First-principles data

r²SCAN+rVV10 gives Rb2PBr5 in I4mm a rubidium 4p occupation number per atom of 6.0, a normalized first moment of the occupied Rb 4p projected density of states about the VBM of -9.86 eV, a phosphorus 3p occupation number per atom of 2.6, a bromine 4p occupation number per atom of 5.4 and a normalized first moment of the occupied Br 4p projected density of states about the VBM of -1.96 eV.